SevenNet-l3i5 (machine-learned potential) predicts that intermetallic WRuCu2 (Ama2) has a compression modulus of 231 GPa.
Stillinger-Weber (force field) predicts that Cd2Zn2STe2Se (Pm) has a compression modulus of 62 GPa.
SevenNet-0 (machine-learned potential) predicts that intermetallic Ti2CoIr3 (R-3m) has a compression modulus of 238 GPa.
DFT-PBEsol predicts that Mg2HfGe3O10 (Cm) has a compression modulus of 163 GPa.
rVV10 gives SiGe3S8 (I-42m) a compression modulus of 35 GPa.
MACE-MPA-0 (machine-learned potential) gives intermetallic CaLaPdAg (F-43m) a compression modulus of 48 GPa.
DFT-PBEsol gives BeMg2Zn2Te5 (beryllium magnesium zinc telluride) (R3m) a compression modulus of 45 GPa.
PET-OMat-S (machine-learned potential) gives HfMoGe4 (C2/m) a compression modulus of 124 GPa.
DFT-PBEsol predicts that PtAg2Cu4 (I4/mmm) has a compression modulus of 144 GPa.
hybrid DFT (HSE06) predicts that intermetallic ZrAgZn2 (F-43m) has a compression modulus of 107 GPa.
PET-OMat-S (machine-learned potential) gives ZrWB4 (zirconium tungsten boride) (Immm) a compression modulus of 256 GPa.
PET-OMAD-S (machine-learned potential) gives In2Ga2AlAs5 (R3m) a compression modulus of 59 GPa.